With r2SCAN+rVV10, we obtain for Li₅Si₂ (space group R-3m, no. 166) a formation energy from the elements of -0.28 eV atom⁻¹. Calculations on elpasolite Rb₂KGaF₆ with r2SCAN+rVV10 yield a formation energy from the elements of -3.11 eV atom⁻¹. With r2SCAN+rVV10, we obtain for YP₁₂I₃ (space group Cmc2₁, no. 36) a formation energy from the elements of -0.37 eV atom⁻¹. With r2SCAN+rVV10, we obtain for lithium orthoborate (Li₃BO₃) (space group P6₃/m, no. 176) a formation energy from the elements of -2.42 eV atom⁻¹. With r2SCAN meta-GGA, we obtain for LiMgAs (space group P4/nmm, no. 129) a formation energy from the elements of -0.76 eV atom⁻¹. Calculations on SnPO3 (space group P21/c) with r2SCAN meta-GGA yield a formation energy from the elements of -1.88 eV atom⁻¹. With r2SCAN meta-GGA, we obtain for Y₃ScO₆ (space group Ia-3, no. 206) a formation energy from the elements of -3.84 eV atom⁻¹. Calculations on Ca3SiO (space group Pnma) with HSE06 hybrid DFT yield a formation energy from the elements of -1.50 eV atom⁻¹. Calculations on Li₂(NH₂)Br (space group Pmmn, no. 59) with HSE06+D3 yield a formation energy from the elements of -0.94 eV atom⁻¹. With r2SCAN meta-GGA, we obtain for PbTiGeO5 (space group C2/c) a formation energy from the elements of -2.27 eV atom⁻¹. With r2SCAN+rVV10, we obtain for KBi2CuS4 (space group C2/m) a formation energy from the elements of -0.62 eV atom⁻¹. Calculations on Na₃TlF₆ (space group R3, no. 146) with r2SCAN+rVV10 yield a formation energy from the elements of -2.64 eV atom⁻¹. With r2SCAN+D4, we obtain for gold(I) sulfate (Au₂SO₄) (space group Ccce, no. 68) a formation energy from the elements of -0.67 eV atom⁻¹. Calculations on Na₂SbAsSe₄ (space group C2, no. 5) with r2SCAN+rVV10 yield a formation energy from the elements of -0.69 eV atom⁻¹. With r2SCAN meta-GGA, we obtain for MoAlSi (space group Fdd2, no. 43) a formation energy from the elements of -0.39 eV atom⁻¹. With r2SCAN meta-GGA, we obtain for Suzuki phase Li₆MgF₈ a formation energy from the elements of -3.26 eV atom⁻¹. With r2SCAN+D4, we obtain for TiH₂Se₃ (space group P2₁, no. 4) a formation energy from the elements of -0.61 eV atom⁻¹. With r2SCAN meta-GGA, we obtain for Hf₃Zr₃OsBi₂ (space group P-62m, no. 189) a formation energy from the elements of -0.42 eV atom⁻¹. With r2SCAN+rVV10, we obtain for Ba2BeP2 (space group Ibam) a formation energy from the elements of -1.08 eV atom⁻¹. Calculations on LaNi2Sb2 (space group P4/nmm) with r2SCAN meta-GGA yield a formation energy from the elements of -0.73 eV atom⁻¹. With r2SCAN+rVV10, we obtain for Ca₂ThAs₂Br₂ (space group R-3m, no. 166) a formation energy from the elements of -1.89 eV atom⁻¹. With HSE06 hybrid DFT, we obtain for In3AsTe3 (space group Pmm2) a formation energy from the elements of -0.40 eV atom⁻¹. Calculations on BaGe2As2 (space group P42mc) with r2SCAN+rVV10 yield a formation energy from the elements of -0.63 eV atom⁻¹. Calculations on BaCa₇Br₈F₈ (space group Cmm2, no. 35) with vdW-DF3-opt2 yield a formation energy from the elements of -3.14 eV atom⁻¹. With DFT (PBEsol), we obtain for Tc3Al (space group P63/mmc) a formation energy from the elements of -0.09 eV atom⁻¹. With r2SCAN+rVV10, we obtain for tin monosulfide (SnS) (space group Cmc2₁, no. 36) a formation energy from the elements of -0.43 eV atom⁻¹. Experimentally, SnS (Pnma) has a formation enthalpy of -100 kJ/mol, or -0.518 eV/atom (298 K). With r2SCAN meta-GGA, we obtain for Ca₂TiGeN₄ (space group I-4, no. 82) a formation energy from the elements of -1.15 eV atom⁻¹. With r2SCAN meta-GGA, we obtain for potassium thiogallate (KGaS₂) (space group C2/c, no. 15) a formation energy from the elements of -1.19 eV atom⁻¹. With r2SCAN+rVV10, we obtain for Sn4Sb5Te3 (space group P-3m1) a formation energy from the elements of -0.10 eV atom⁻¹. With r2SCAN meta-GGA, we obtain for Li₂MgS₂ (space group P-3m1, no. 164) a formation energy from the elements of -1.56 eV atom⁻¹. With r2SCAN meta-GGA, we obtain for SbPSe₃ (space group P3, no. 143) a formation energy from the elements of -0.11 eV atom⁻¹. Calculations on pyrite-type SnO2 (space group Pa-3) with r2SCAN meta-GGA yield a formation energy from the elements of -1.77 eV atom⁻¹. In the lab, SnO2 (rutile, P42/mnm) shows a formation enthalpy of -138.8 kcal/mol.